Calculated properties

Crystal	Symmetry	measured	Theory	Result
NaZnHP2O7	P-1	-	HSE06	electronic permittivity 2.59; refractive index 1.61; birefringence 0.058; reflectance below the gap 0.055; electronic polarisability 10.7 Å³ per formula unit
Ba3Sr3Sb4As2	P-62m	-	r2SCAN and r2SCAN+rVV10	electronic permittivity 9.70; ionic permittivity 4.14; refractive index 3.11; birefringence 1.436; reflectance below the gap 0.264; electronic polarisability 79.8 Å³ per formula unit
YRhO3	Pnma	-	r²SCAN	electronic permittivity 8.31; ionic permittivity 8.99; refractive index 2.88; birefringence 0.201; reflectance below the gap 0.235; electronic polarisability 9.65 Å³ per formula unit
BaY2NiO5	Immm	-	HSE06	electronic permittivity 4.10; refractive index 2.03; birefringence 0.036; reflectance below the gap 0.115; electronic polarisability 15.0 Å³ per formula unit
scheelite-type NaTcO4	I41/a	-	HSE06	electronic permittivity 2.97; refractive index 1.72; birefringence 0.064; reflectance below the gap 0.070; electronic polarisability 7.75 Å³ per formula unit
K2ThF6	P-62m	K2ThF6 (phase not stated): refractive index 1.488 (at 589 nm, middle principal value)	r²SCAN	electronic permittivity 2.26; ionic permittivity 5.78; refractive index 1.50; birefringence 0.036; reflectance below the gap 0.040; electronic polarisability 10.0 Å³ per formula unit
Y2WO6	P2/c	-	HSE06	electronic permittivity 4.22; refractive index 2.05; birefringence 0.085; reflectance below the gap 0.119; electronic polarisability 13.8 Å³ per formula unit
BaCuF4	Cmc21	-	HSE06	electronic permittivity 2.44; refractive index 1.56; birefringence 0.043; reflectance below the gap 0.048; electronic polarisability 6.66 Å³ per formula unit
La2(CN2)NCl	Cmmm	-	HSE06	electronic permittivity 4.50; refractive index 2.12; birefringence 0.101; reflectance below the gap 0.129; electronic polarisability 16.4 Å³ per formula unit
weberite-type Ca2Sb2O7	-	-	HSE06	electronic permittivity 3.50; refractive index 1.87; birefringence 0.018; reflectance below the gap 0.092; electronic polarisability 15.2 Å³ per formula unit
Ba6Hf5S16	I4/mmm	-	r2SCAN and r2SCAN+rVV10	electronic permittivity 7.29; ionic permittivity 46.0; refractive index 2.70; birefringence 0.066; reflectance below the gap 0.211; electronic polarisability 110 Å³ per formula unit
CuInAl4S8	R3m	-	r²SCAN	electronic permittivity 6.36; ionic permittivity 5.08; refractive index 2.52; birefringence 0.021; reflectance below the gap 0.187; electronic polarisability 39.6 Å³ per formula unit
Fe5O8	C2/m	-	HSE06	electronic permittivity 5.97; refractive index 2.44; birefringence 0.253; reflectance below the gap 0.176; electronic polarisability 20.9 Å³ per formula unit
Sr3Al2MoO9	P-3m1	-	HSE06	electronic permittivity 4.28; refractive index 2.07; birefringence 0.004; reflectance below the gap 0.121; electronic polarisability 21.2 Å³ per formula unit
ScCrS3	R-3	-	HSE06	electronic permittivity 8.17; refractive index 2.86; birefringence 0.027; reflectance below the gap 0.232; electronic polarisability 16.1 Å³ per formula unit
Ca4IrO6	R-3c	-	HSE06	electronic permittivity 4.33; refractive index 2.08; birefringence 0.025; reflectance below the gap 0.123; electronic polarisability 17.6 Å³ per formula unit